MnGaGe in P4/nmm
functional: r²SCAN+rVV10
net spin moment: 0.97 μB/atom
measured: saturation moment per atom = 0.553 μB (Cu2Sb type)

VClBr3 in Pmn2_1, no. 31, pressurized to 4 GPa
functional: sX-LDA
net spin moment: 0.20 μB/atom

YFeO3 in R-3c, no. 167, in the unit cell of LaFeO3
functional: DFT-LDA
net spin moment: 0.49 μB/atom

CaMo2O4 in I4_1/amd, no. 141, uniaxial strain ∥ [100]: +3.6%
functional: GGA-PBEsol
net spin moment: 0.00 μB/atom

Fe3Pt6MnNi2 in C2/m, no. 12
functional: MS0
remark: not the ground state
net spin moment: 1.48 μB/atom

Cr2WNi9 in P-3m1
functional: OFR2
net spin moment: 0.52 μB/atom

L12 PtNi3
functional: MGGAC
net spin moment: 0.72 μB/atom
measured: saturation moment per atom = 0.415 μB (Cu3Au type, 0 K, ordered state)

MnIr3 in P4/mmm, no. 123
functional: WC
remark: not the ground state
net spin moment: 0.00 μB/atom

FeCd3Se4 in P-42m, no. 111
functional: AM05
net spin moment: 0.00 μB/atom

ordered ScZr0.5Ti0.5Au4 in I4/mmm, no. 139
functional: rMS-RPBEl
net spin moment: 0.08 μB/atom

NbFe2Ni in P4/mmm, no. 123, pressurized to 2.5 GPa
functional: PBEsol+SOC
net spin moment: 0.66 μB/atom

Ni3Cu in I4/mmm
functional: TM
net spin moment: 0.42 μB/atom

MgTiAu2Si2 in P-6m2, no. 187, in the unit cell of MgScAu2Si2
functional: HSE06 hybrid DFT
net spin moment: 0.01 μB/atom

Pt2RhCu3 in P4/mmm, no. 123
functional: DFT-LDA
net spin moment: 0.00 μB/atom

MoMn2Pt in P4/mmm, no. 123, in the unit cell of CrMn2Pt
functional: r2SCAN meta-GGA
remark: doubtful: a control may not isolate what it is meant to, or may not be quite as described
net spin moment: 1.01 μB/atom

V6Mn4CoPd in I4/mmm
functional: PBEsol+SOC
net spin moment: 0.09 μB/atom